| compound | space group | case | theory | remark | result |
|---|---|---|---|---|---|
| C12H4I4O2S4 | P-1 | - | r2SCAN+D3(BJ) | - | longest distance from H to its first shell of neighbours 1.080 Å |
| GaTi4C3 MAX phase | - | -1% (0001) biaxial strain | DFT-r2SCAN | - | strain normal to the (0001) plane 0.492 % |
| In2Ca3As4 | C2/m | - | PET-OMat-S (machine-learned potential) | without LO-TO splitting | top optical phonon 215 cm-1 |
| NiCo2FeMn | Fmm2 | +1.2% (001) biaxial strain | DFT-PBEsol | - | density of states within about 0.2 eV of the Fermi level 1.504 states/eV per atom; spin polarisation near the Fermi level -13.94 %; largest spin moment on one atom 2.230 μB; energy relative to the unstrained cell 3.793 meV/atom; mean in-plane stress, positive in tension 4.565 GPa |
| silicon diselenide | C2221 | - | DFT-HSE06 | doubtful | hole mass (harmonic mean over directions) 2.525 m_e |
| C14H4S12 | P21 | - | mTASK | - | mean electron mass 3.69 m_e |
| GaCd2CuSe4 | Pmn21 | - | GW (G0W0 from r2SCAN) | - | calculated band gap 0.9 eV |
| Al3Ni2Ru4Ti2Si | I4mm | -3% (001) biaxial strain | DFT-r2SCAN | - | volume 13 Å³/atom |